DFT results

compound & space group & system & functional & remark & bulk modulus [GPa] & observed \\
\hline
MgCdS2 & P3m1 & - & DFT-PBEsol & - & 59 & - \\
Al$_3$Cu & Pm$\bar{3}$m & - & DFT-PBE & doubtful & 93 & - \\
hexagonal diamond silicon & - & - & r2SCAN+rVV10 & - & 99 & Si (Fd-3m): bulk modulus = 97.83 GPa (single crystal, from elastic constants) \\
Co$_6$NiRu & Pm & - & MACE-MPA-0 (machine-learned potential) & - & 209 & - \\
LaPt$_2$Sn & P4/mmm & - & PET-MAD-S 1.6 (machine-learned potential) & - & 102 & - \\
Ba$_2$CrO$_6$V & P4/mmm & - & CHGNet 0.3.0 (machine-learned potential) & - & 131 & - \\
Al$_3$AsGa$_3$N$_5$ & Cm & - & PET-OMat-S (machine-learned potential) & - & 142 & - \\
NaAgCr2F8 & Immm & - & PET-OMat-S (machine-learned potential) & - & 47 & - \\
AsBiNa$_6$ & P$\bar{6}$m2 & - & PET-MAD-S 1.6 (machine-learned potential) & - & 20 & - \\
Re$_2$TaTi & P2/m & - & PET-MAD-S 1.6 (machine-learned potential) & - & 196 & - \\
AlAsInP & Pmm2 & on the lattice of InGaAsP & DFT-PBEsol & - & 71 & - \\
AlN$_4$Sc$_2$Y & I4/mmm & - & PET-MAD-S 1.6 (machine-learned potential) & - & 187 & - \\
ordered In$_{0.5}$Al$_{0.5}$N & P3m1 & - & DFT-PBE & - & 150 & - \\
potassium cadmium fluoride & Pm$\bar{3}$m & on the lattice of KMnF3 & SevenNet-0 (machine-learned potential) & - & 112 & - \\
Al$_2$LaO$_6$Sc & P$\bar{3}$m1 & - & DFT-PBEsol & - & 176 & - \\
MgBr2 & R-3m & on the lattice of MgCl2 & PBE+D3(BJ) & - & 56 & - \\